DFT results

* zinc-blende boron monophosphide (F-43m), W-on-B substitution (W_B), +1 charge state with 2 unpaired e⁻, excluding scattering by free carriers: PBEsol (partly with r2SCAN force constants) + T-matrix and Boltzmann transport (remark: the same calculation in r2SCAN missed its lab check on dopants that give free carriers; leaves out scattering by the defect's spin or reorientation; from a small supercell, whose images affect the defect strongly) critical defect density nc for a 10% loss of lattice thermal conductivity (LTC) at room temperature 1.1e+18 cm⁻³, critical defect density nc for a 50% loss of lattice thermal conductivity (LTC) at room temperature 1.8e+19 cm⁻³
* non-crystalline InGaZnO₄, O atom (neighbours Ga at 1.88 Å (which has 4 O), Ga at 1.97 Å (5 O), Zn at 2.05 Å (4 O), Zn at 2.07 Å (4 O)), non-defective cell, melt-quench realization 4, spectrum broadened by 1 eV, photon energies calibrated using the experimental ZnO peak: r2SCAN with half a core hole (remark: not checked against measurements; a learned potential made the glass) σ_peak (O K-edge absorption, 1st of 3 peaks) 1.58 Mb, σ_abs at O K-edge peak 2 of 3 0.73 Mb, O K-edge absorption cross section at the 3rd of 3 peaks 0.54 Mb
* amorphous TiO₂ surface bearing 4.1 OH groups per nm², H2 adsorbed on a full inhibitor layer of acetic acid (bound by AcOH + OH* → C2H3O2* + H2O; 4.1 per nm²), surface cell area 1.46 nm², p = 10 Pa: transition-state theory on rev-vdW-DF2//r2SCAN+rVV10 (remark: r2SCAN+rVV10 missed its lab check on layers' densities and losses; one patch of a glass that a learned potential made) lg θeq for molecular adsorption at 250 °C, with no reactions considered -7.8
* amorphous In-Ga-Zn oxide (In:Ga:Zn = 4:1:1), In atom (bonded to 5 O; 2.81 Å from the defect) at an O vacancy holding one H (charge +1; as H on metal; the missing O was bonded to 2 In, 1 Ga and 1 Zn; nearest metals Ga at 2.0 Å, Zn at 2.2 Å, In at 2.4 Å, In at 2.6 Å and In at 2.8 Å): LAK on r2SCAN geometries (remark: such values missed their lab check, which had only other elements; a learned potential made the glass) nuclear quadrupole interaction constant C_Q(¹¹⁵In) 327 MHz
* a-Si₃N₄ surface bearing 4.3 NH₂ groups and 4.3 NH groups per nm², reaction N-H* + SiH4 → N-SiH3* + H2, surface cell area 1.16 nm², p = 10 Pa: transition-state theory on optB88-vdW//r2SCAN+rVV10 (remark: r2SCAN+rVV10 missed its lab check on sticking probabilities; its edge-sharing tetrahedra may be unusually reactive; one patch of a glass that a learned potential made; the saddle may be that of another motion; the slab has a lower form) lg(r_net / s⁻¹) per site, competing pathways excluded, T = 150 °C -12.8, lg(r_net / s⁻¹) per site, competing pathways excluded, T = 250 °C -10.2, lg(r_net / s⁻¹) per site, competing pathways excluded, T = 350 °C -8.5, lg(r_net / s⁻¹) per site, competing pathways excluded, T = 450 °C -7.2
* initially bare TiN(100), after replacing 5.6 N per nm² by 3 F each, 0.71 nm² cell: RPBE//r2SCAN+rVV10 (remark: a rebuilt layer, which a real surface needn't reach) surface work function 5.23 eV, work function change upon surface modification 2.60 eV
* O vacancy near the interface of monoclinic HfO₂(001) on amorphous SiO₂, distance to interface 1 = 4.8 Å, in a-SiO₂, Si coordination number 2: TASK (remark: one site in one model; shallow levels aren't counted) lowest-formation-energy charge state at the VBM of monoclinic HfO₂ 2 e, stable charge with the Fermi level at the CBM of monoclinic HfO₂ 0.00 e
* gas-phase dissociative ionization e⁻ + AsH(vinyl) → AsH + C2H3⁺ + 2 e⁻: ωB97M-V//ωB97X-D3(BJ) (remark: not checked against measurements) thermodynamic energy threshold E_thr at 0 K 11.47 eV
* amorphous indium gallium zinc oxide with an atomic ratio of In:Ga:Zn = 4:2:3, O atom (bonded to 4 In; 3.91 Å from the defect) at interstitial H (charge -1; as H on metal; nearest metals In at 2.0 Å, In at 2.0 Å, In at 2.3 Å, Zn at 3.0 Å and Zn at 3.0 Å): DFT (r2SCAN) (remark: not checked against measurements; a learned potential made the glass; usually not the lowest form at this charge; includes a lasting rearrangement of the glass; without the cell's charged background, about 0.2 eV higher per unit of positive charge; with the core hole its sign may differ) initial-state O 1s core-level shift (CLS) from the mean O binding energy in the defect-free film -0.36 eV, initial-state O 1s core-level binding energy shift relative to the same atom in the defect-free structure 0.10 eV
* amorphous indium gallium zinc oxide with an atomic ratio of In:Ga:Zn = 1:3:6, O atom (bonded to 4 Zn; 3.39 Å from the defect) at interstitial H (charge -1; as H on metal; nearest metals Zn at 1.7 Å, Zn at 1.7 Å, Zn at 2.9 Å, Ga at 3.0 Å and Zn at 3.3 Å): DFT (r2SCAN) (remark: not checked against measurements; a learned potential made the glass; usually not the lowest form at this charge; includes a lasting rearrangement of the glass; without the cell's charged background, about 0.2 eV higher per unit of positive charge; with the core hole its sign may differ) initial-state O 1s core-level shift (CLS) from the mean O binding energy in the defect-free film 0.07 eV, initial-state O 1s core-level binding energy shift relative to the same atom in the defect-free structure 0.12 eV
* an isolated pair of neutral Ar and Ni atoms, lowest electronic state found, relative to the separate atoms: scalar-relativistic LDA (remark: not checked against measurements) interaction potential at an internuclear distance of 1.8 Å -0.015 eV, interaction potential at an internuclear distance of 2 Å -0.363 eV, interaction potential at an internuclear distance of 2.2 Å -0.200 eV, interaction potential at an internuclear distance of 2.4 Å -0.186 eV, interaction potential at an internuclear distance of 2.6 Å -0.178 eV, interaction potential at an internuclear distance of 2.8 Å -0.152 eV
* α-aluminum(III) oxide, Os-on-Al substitution (Os_Al), total spin moment of 1 μB in the 0 charge state and 0 μB in the -1 charge state: HISS (remark: this method missed its lab check) (0/-) CTL above the VBM 5.62 eV, (0/-) CTL below the CBM 3.82 eV
* gaseous RuF(CO), name: carbonylfluororuthenium: PBE0-D3(BJ)//ωB97X-D3(BJ) (remark: not checked against measurements; a ground state's spin is unsure) adiabatic ionisation potential (AIP) 8.77 eV
* gaseous N(OH), name: hydroxonitrogen: CCSD(T)//ωB97X-D3(BJ) (remark: not checked against measurements; more diffuse functions might bind the anion more; the ion is at best metastable) EA (adiabatic) -0.15 eV, VDE (anion) 0.00 eV
* clean Si(001)-2x1, Ge top layer, reaction Ge2H6(g) → GeH3* + GeH3* (dissociative adsorption; the two halves go to facing atoms of two dimer rows) at whichever two nearby dimer atoms give the lowest path (bare Ge and bare Ge), surface supercell of 2.36 nm²: transition-state theory on r2SCAN+rVV10 (remark: this method missed its lab check on barriers) log10 of the number of barrier crossings per second per free site from the gas at 1 Torr, 400 °C 0.9, log10 of the number of barrier crossings per second per free site from the gas at 1 Torr, 600 °C 1.1, log10 of the number of barrier crossings per second per free site from the gas at 1 Torr, 800 °C 1.3, log10 of the number of barrier crossings per second per free site from the gas at 1 Torr, 1000 °C 1.4, log10 of the rate constant in s⁻¹ from the adsorbed state at 400 °C 7.5, log10 of the rate constant in s⁻¹ from the adsorbed state at 600 °C 8.6
* gas-phase reaction Hf(NH2)(OMe)3 → Hf(NH2)(OMe)2 + OMe: PBE0-D3(BJ) reactant Hf-O distance to the leaving group 1.919 Å, total Wiberg-Mayer bond index to the leaving ligand 0.96, relaxed force constant of the breaking bond 387 N/m, Bader fragment charge of the leaving ligand before dissociation -0.68 e, ΔE_elec for dissociation into unrelaxed fragments 504 kJ/mol
* GeCl(OH)₄⁻ (aq), trigonal-bipyramidal coordination, total spin 0: B3LYP-D4/C-PCM with no outer waters highest ν_harm 3805 cm^-1
* dehydrated amorphous SiO₂ with strained, exposed Si sites and 1.4 free OH/nm², C atom (in C5H9O2; bonded to 4 C) of reacted tBuCOOH (split into C5H9O2 (on Si) and H (on O)), 0.69 nm⁻² coverage: PBEsol ΔSCF on r2SCAN+rVV10 geometries (remark: not checked against measurements; one small patch, and a learned potential made the glass; the surface is metastable, as it has a lower form; other products may be lower) core-level C 1s binding-energy shift (relative to C bonded to 4 C in gaseous tBuCOOH) 0.03 eV
* gaseous Co(CO)3⁻, anion of: tricarbonylcobalt: ωB97M-V//ωB97X-D3(BJ) spin multiplicity of the lowest electronic state 1
* amorphous indium gallium zinc oxide with an atomic ratio of In:Ga:Zn = 1:1:2, Ga atom (bonded to 4 O at 1.79 to 1.94 Å), undefected host, quenched structure no. 6: r2SCAN with semicore states (remark: such values missed their lab check; a learned potential made the glass; the sign means little, as η is near 1) NQCC C_Q for Ga-71 -15.4 MHz
* amorphous In-Ga-Zn oxide (In:Ga:Zn = 1:3:2), Ga atom (bonded to 4 O; 3.71 Å from the defect) at interstitial H (charge +1; as a hydroxyl; nearest metals Ga at 2.4 Å, Zn at 2.5 Å, Zn at 2.8 Å, Zn at 2.9 Å and Zn at 2.9 Å): LAK on r2SCAN geometries (remark: such values missed their lab check; a learned potential made the glass) NQCC C_Q for Ga-71 -11.2 MHz
* Ni(CN)(H₂O)₅⁺ (aq), octahedral, triplet, ligand bound by 1 C; ligand, in any protonation state: cyanide: B3LYP-D4/C-PCM with 12 explicit outer waters ⟨r(Ni–C_lig)⟩ 2.036 Å, d_avg(Ni–OH₂) 2.134 Å, total number of HBs donated to the outer solvating waters 10, number of hydrogen bonds donated to the solute by outer-shell water molecules 7
* complexation equilibrium [Hg(H₂O)₆]²⁺ + C₃H₃N₂⁻ ⇌ [Hg(C₃H₄N₂)(OH)(H₂O)₂]⁺ + 3 H₂O in water, ligand, in any protonation state: imidazole: ωB97M-V/SMD//B3LYP-D4 with 12 explicit outer waters (remark: this method missed its lab check; the method's mean absolute error on like measurements is 1.8 log units) decadic logarithm of the complexation constant at 25 °C 19.1, ΔrG° at 25 °C -109.2 kJ/mol
* amorphous indium gallium zinc oxide with an atomic ratio of In:Ga:Zn = 3:1:2, In atom (bonded to 5 O; to 6 O without the defect; 2.65 Å from the defect) at an O vacancy (charge +2; the missing O was bonded to 1 In, 1 Ga and 2 Zn; nearest metals Zn at 2.3 Å, In at 2.7 Å, Zn at 2.7 Å, Ga at 2.9 Å and Ga at 3.3 Å): DFT (r2SCAN) (remark: not checked against measurements; a learned potential made the glass; without the cell's charged background, about 0.2 eV higher per unit of positive charge; with the core hole its sign may differ) initial-state In 1s core-level shift (CLS) from the mean In binding energy in the defect-free film 0.35 eV, initial-state In 1s core-level binding energy shift relative to the same atom in the defect-free structure 0.14 eV
* clean Rh(111), F atom (bonded to C; one of 3 alike) of intact adsorbed CF3, 1.01 nm⁻² coverage: PBEsol ΔSCF on r2SCAN+rVV10 geometries (remark: not checked against measurements) F 1s core-level shift (CLS) from F bound to H in gas-phase HF after conversion to the vacuum scale by adding the adsorbate-free surface's work function -3.34 eV
* the third intermediate in the aqueous cleavage of the Si-O bond of SiF2-O in the ring SiF2O(SiH2O)4 (a cluster model of SiO2) by acid hydrolysis with H3O⁺, 3 further explicit waters, etchant at 1 mol/L, associative path; at this point: adduct: ωB97M-V/SMD//B3LYP-D4 WBI(Si–O_leaving) 0.37, IAO partial charge of the central Si 1.99 e, IAO-derived partial atomic charge on the O being displaced -0.83 e
* gas-phase reaction Rh(CO)4 → Rh(CO)3 + CO: a collision-limit estimate on ωB97M(2)//PBE0-D3(BJ) (remark: not checked against measurements) log10(k∞,max/s⁻¹) at 200 °C 7.9, log10(k∞,max/s⁻¹) at 300 °C 9.7, log10(k∞,max/s⁻¹) at 400 °C 11.0
* a-SiCN:H (21 at.% H, Si₄₆N₃₂C₂₆H₂₈), reaction Si-C + HF → Si-F + H-C of one molecule with one Si-C bond, at one 2.03 Å bond picked for a low transition state, with the attacked Si bonded to 2 N and 2 C, and the leaving C to 4 Si at angles of 112°, 121° and 131° to the bond, in the product: r2SCAN+rVV10 (remark: the glass is a bond-switching model) attacked-Si Bader charge 3.03 e, Bader charge of the leaving carbon -1.92 e, Bader effective charge of the F atom originating from the molecule -0.88 e, transferred-H Bader charge -0.07 e
* substitutional F at the O site in a-InGaZnO with In:Ga:Zn = 3:2:1, at EF = E_CBM, against ½F₂ and ½O₂: HSE06 (relaxed in HSE06) (remark: a learned potential made the glass; not checked against measurements; some of its traps are shallow in r2SCAN, and may ionise in a larger cell) standard deviation of the defect formation energy across sites (q = -1) 0.58 eV
* dissociative electron attachment to gas-phase TeBr₄ yielding TeBr₃⁻ + Br: ωB97M-V//ωB97X-D3(BJ) (remark: not checked against measurements) thermodynamic energy threshold E_thr at 0 K -2.13 eV
* gaseous GaFI⁻, singlet, anion of: fluoroiodogallium: ωB97X-D3(BJ) harmonic frequency 1 of 3 (lowest to highest) 108 cm^-1, harmonic frequency 2 of 3 (lowest to highest) 165 cm^-1, harmonic frequency 3 of 3 (lowest to highest) 517 cm^-1
* molecular O₂ interstitial defect in amorphous InZnO (In/Zn = 5/1), EC − EF = 0 eV, reference: O₂(g): DD-PBE0 (remark: a learned potential made the glass; not checked against measurements, and a related check on crystals missed; without dispersion) σ(E_f) across void-adjacent sites for q = 0 0.27 eV, σ(E_f) across void-adjacent sites for q = -1 0.37 eV, σ(E_f) across void-adjacent sites for q = -2 0.39 eV